Calculated properties

- TaCo2Al(1 1 0) slab (space group P4/mmm), 3.9 Å film: PET-OMat-S (machine-learned potential) E_surf 2.06 J/m²